Calculated properties

| Compound | Space group | System | Method | Density of states within about 0.4 eV of the Fermi level [states/eV per atom] |
|---|---|---|---|---|
| CaYNi$_{2}$As$_{2}$ | P6$_{3}$/mmc, no. 194 | neutral Y-on-Ca antisite defect (Y$_{Ca}$), 36-atom cell | HSE06 | 0.254 |